Simulation summary

| Crystal | Space group | Case | Method | Remark | Result | measured |
|---|---|---|---|---|---|---|
| CaF2 | Fm-3m | - | revPBE | - | min. optical phonon freq. at Γ (imag. as negative) 205.4 cm^-1; mean clamped-ion dielectric constant 2.221; long-wavelength index of refraction (isotropic average) 1.490; n_e − n_o 0.000 | electronic permittivity = 2.04, refractive index = 1.434 (average index); CaF2 (Fm-3m): size of the birefringence = 0.0025 (evaporated film, from columnar microstructure, optic axis normal to film) |
| ordered Zn0.5Hg0.5S | P-4m2 | +1.5% uniaxial strain along [100] | Stillinger-Weber (force field) | - | total energy per atom referenced to zero strain 1.325 meV atom⁻¹; applied uniaxial stress (σ > 0 for tension) 1.274 GPa | - |
| ZnB4Pb | Pmmm | - | DFT-PBEsol | - | calculated band gap E_g 0.00 eV | - |
| CuSnO2 | P4mm | - | SevenNet-l3i5 (machine-learned potential) | doubtful: it includes the strain energy of another functional's geometry | E_f -0.85 eV atom⁻¹ | - |
| ordered NiGe0.125Si0.875 | Pm | -1% biaxial strain in the (100) plane | GFN1-xTB (tight binding) | doubtful: it relaxed to a cell whose proportions differ from the given one's by over 8% | cell volume per atom 13.8 Å3/atom | - |
| ScAlN2 | Pna21 | at 9 GPa | DFT (LDA) | doubtful: it includes the strain energy of another functional's geometry | enthalpy relative to the P4/mmm phase 54.95 meV atom⁻¹ | - |
| SnPb2Se3 | Cmcm | - | PET-OMAD-S (machine-learned potential) | - | cell volume per atom 27.8 Å3/atom | - |
| Ge2SeTe | P3m1 | - | DFT-PBEsol | - | E_f -0.17 eV atom⁻¹ | - |